Relaxed structures from a DFT study of a free-standing (0001) film of 4 cation layers cut from hexagonal (P-3m1) La2O3; indexed on a 3.9 × 3.9 × 6.1 Å cell, 2×2 cell, with 1 × (O replaced by 2 Cl) on each face per 53 Å² cell

They can include metastable forms, forms that only their symmetry keeps from distorting, and reference structures, such as a clean host or a free molecule. Many lattices were held, and may come from another functional. Learned potentials proposed many of the starting structures, and made any amorphous part.

A film (4 Cl, 16 La and 22 O atoms), relaxed in r2SCAN+rVV10:
42
Lattice="7.8549 0 0 3.9274 6.8025 0 0 0 27.5" pbc="T T F"
Cl 5.523 3.19 7.025
Cl 1.815 1.047 7.257
O 7.925 4.573 8.537
La 5.886 5.504 9.049
La 3.804 2.195 9.098
La 7.711 2.342 9.052
O 5.773 1.105 9.45
O 3.846 4.446 9.454
La 9.66 5.576 9.512
O 3.383 0.015 10.36
O 1.704 2.922 10.365
O 0.311 0.183 10.671
O 6.238 3.598 10.86
La 1.963 1.13 12.005
O 9.784 5.647 12.001
La 6.06 1.241 12.052
La 4.108 4.624 12.051
La 7.798 4.495 12.39
O 4.012 2.315 12.617
O 7.969 2.246 13.044
O 5.935 5.771 13.041
O 5.853 1.029 14.458
O 3.819 4.555 14.456
O 7.776 4.486 14.882
La 3.99 2.304 15.109
La 7.68 2.177 15.449
La 5.728 5.559 15.448
O 2.003 1.153 15.499
La 9.825 5.671 15.495
O 5.549 3.202 16.639
O 11.476 6.619 16.829
O 10.083 3.878 17.134
O 8.404 6.787 17.138
La 2.127 1.225 17.988
O 7.941 2.355 18.046
O 6.015 5.695 18.048
La 5.901 1.297 18.45
La 4.077 4.459 18.447
La 7.983 4.606 18.402
O 3.863 2.228 18.964
Cl 9.972 5.754 20.243
Cl 6.263 3.613 20.475

A film (4 Cl, 16 La and 22 O atoms), relaxed in r2SCAN+rVV10:
42
Lattice="7.8549 0 0 3.9274 6.8025 0 0 0 27.4" pbc="T T F"
Cl 9.451 3.189 6.992
Cl 5.756 1.056 7.223
O 3.995 4.574 8.504
La 3.786 2.341 9.019
La 9.811 5.51 9.019
La 7.733 2.197 9.073
O 1.846 1.102 9.398
O 7.769 4.448 9.398
La 5.746 5.585 9.437
O 7.315 0.012 10.353
O 5.629 2.929 10.356
O 4.255 0.187 10.613
O 2.289 3.588 10.788
O 5.864 5.654 11.914
La 5.873 1.122 11.996
La 2.102 1.236 12
La 8.014 4.606 12
La 3.879 4.504 12.283
O 7.926 2.311 12.589
O 3.994 2.274 12.977
O 9.861 5.722 12.977
O 1.94 0.975 14.406
O 7.707 4.598 14.406
O 3.925 4.532 14.825
La 7.901 2.297 15.116
O 5.861 1.115 15.328
La 3.713 2.222 15.36
La 9.674 5.506 15.36
La 5.913 5.682 15.475
O 9.523 3.23 16.496
O 7.588 6.653 16.876
O 0.49 0.294 17.018
O 6.397 3.675 17.015
La 5.954 1.172 17.786
O 4.04 2.398 18.009
O 9.983 5.703 18.006
La 2.092 1.156 18.454
La 7.938 4.632 18.455
La 4.153 4.67 18.471
O 6.07 5.77 19.221
Cl 7.428 2.013 20.008
Cl 2.358 3.634 20.408

A film (4 Cl, 16 La and 22 O atoms), relaxed in r2SCAN+rVV10:
42
Lattice="7.8549 0 0 3.9274 6.8025 0 0 0 27.3" pbc="T T F"
Cl 7.343 6.506 6.986
Cl 3.931 4.533 7.274
O 5.93 1.153 8.152
La 3.928 2.064 8.869
La 9.645 5.766 8.867
La 7.619 2.127 9.187
O 1.824 1.119 9.332
O 7.776 4.415 9.33
La 5.825 5.627 9.286
O 5.445 3.093 10.323
O 11.295 6.563 10.321
O 4.276 0.196 10.465
O 2.277 3.576 10.794
O 5.952 5.699 11.801
La 2.129 1.274 11.913
La 8.064 4.602 11.911
La 5.862 1.112 11.971
La 3.91 4.519 12.117
O 7.877 2.276 12.417
O 4.057 2.233 12.911
O 9.859 5.79 12.91
O 1.918 1.058 14.314
O 7.771 4.528 14.312
O 3.873 4.498 14.727
La 7.919 2.302 14.998
O 5.921 1.145 15.3
La 3.764 2.206 15.292
La 9.688 5.55 15.292
La 5.912 5.676 15.327
O 9.496 3.21 16.504
O 7.535 6.614 16.707
O 6.17 3.856 16.949
O 0.539 0.001 16.953
La 6.054 1.222 17.829
O 4.023 2.357 17.906
O 9.947 5.699 17.907
La 4.054 4.603 18.238
La 1.981 1.291 18.289
La 8.005 4.461 18.288
O 7.789 2.223 18.8
Cl 6.035 5.745 20.082
Cl 2.335 3.609 20.314

A film (4 Cl, 16 La and 22 O atoms), relaxed in r2SCAN+rVV10:
42
Lattice="7.8549 0 0 3.9274 6.8025 0 0 0 27.3" pbc="T T F"
Cl 3.948 0.543 7.003
Cl 7.874 4.093 7.142
O 3.947 4.716 8.294
La 5.927 5.771 8.853
La 9.822 5.772 8.854
La 3.947 2.514 9.138
O 1.953 1.255 9.313
O 5.941 1.256 9.313
La 7.875 2.39 9.314
O 6.146 3.932 10.254
O 9.603 3.932 10.254
O 7.875 6.397 10.524
O 3.947 6.51 10.726
O 3.948 2.318 11.728
La 2.005 0.952 11.874
La 5.891 0.952 11.874
La 7.874 4.593 11.956
La 3.946 4.628 12.12
O 7.876 2.221 12.369
O 5.966 5.611 12.885
O 9.782 5.611 12.886
O 2.052 1.254 14.279
O 5.845 1.255 14.279
O 3.947 4.643 14.7
La 7.877 2.221 14.923
La 3.949 2.294 15.321
O 7.874 4.529 15.261
La 5.88 5.886 15.267
La 9.869 5.888 15.268
O 7.875 0.426 16.454
O 3.951 0.395 16.676
O 2.256 2.971 16.946
O 5.638 2.973 16.948
La 7.876 4.381 17.788
O 5.873 5.58 17.877
O 9.879 5.579 17.878
La 3.949 4.423 18.233
La 1.847 1.077 18.266
La 6.047 1.076 18.266
O 7.875 2.384 18.774
Cl 3.947 2.123 20.065
Cl 3.949 6.42 20.297
